DFT results

Tl7Pb15Bi5O in R3m; r2SCAN+rVV10; formation energy 0.0 eV/atom
Ba3Hf3O6(BO3)2 in P-62m; r2SCAN; hole self-trapping energy 0.92 eV; depth of the self-trapped hole's level 2.36 eV
Ta10Te5Se14 in R3; r2SCAN+rVV10; volume 23 Å³/atom
CaCu5 in P6/mmm; r2SCAN; bulk modulus 104 GPa
Cr3Si-type Mo3Sn (100) surface; PBEsol; surface energy 2.2 J/m2
B2 CoAl, ISPIN = 1; r2SCAN; formation energy -0.5 eV/atom; vs experiment: CoAl (Pm-3m): formation enthalpy = -26.4 kcal/mol (298 K)
Zn5P2Se2 in P-4m2; DD-RSH-CAM with spin-orbit coupling; calculated band gap 1.6 eV
AuAl in C2/m; r2SCAN; shear modulus 35 GPa; Young's modulus 94 GPa
NaAcMg4Zn12N12 in R3; HSEsol; density 6.21 g/cm³; energy above competing phases 49 meV/atom
C54-TiSi2 (101) surface; r2SCAN; surface energy 2.0 J/m2
CaMgC3 in P21/m; DD-r2SCANH; calculated band gap 2.0 eV
Ca2RhH6 in Fm-3m, (331) surface; r2SCAN; surface energy 0.8 J/m2
AcTe3 in Cmcm; r2SCAN+rVV10; exfoliation energy 21.2 meV/Å²
KSrRh4As4 in Cmmm; r2SCAN; bulk modulus 70 GPa
Ba5NiPd3Zn in Cmc21; r2SCAN; bulk modulus 25 GPa
ZrMo2O8 in P-31c; HSE06; calculated least direct gap 4.58 eV; calculated band gap with spin-orbit coupling 4.46 eV
CuAlF6 in R-3, start: r²SCAN; spin-polarised G₀W₀@r2SCAN (with r2SCAN+U's spin-orbit coupling added); band gap by G0W0 from r2SCAN with spin-orbit coupling 4.37 eV; splitting of the conduction edge between the spins by G0W0 from r2SCAN with spin-orbit coupling 6.00 eV; margin from the conduction edge up to the lowest empty d level by G0W0 from r2SCAN with spin-orbit coupling 0.00 eV
Bi4O4Se3 (013) surface in Amm2; r2SCAN+rVV10; surface energy 0.7 J/m2
Cu5AuGa2Al4O12 in P2/m; r2SCAN; shear modulus 81 GPa; Young's modulus 213 GPa
β-NaFeO2-type MgSiN2; HSE06; net magnetic moment 0.0 μB/atom
Cu2Se3 in C2; HSE06; calculated least direct gap 1.16 eV; calculated band gap with spin-orbit coupling 0.45 eV
Ni2GeSi in Pmn21; a learned potential, Reuss's bound at 300 K, on a structure that the potential relaxed and DFT didn't; Reuss bulk modulus at 300 K by a learned potential 153.4 GPa
CaAg2SiO4 in P213; HSE06; volume 14 Å³/atom
Hf2GeTe2 in R-3m; r2SCAN+D4; calculated band gap 0.0 eV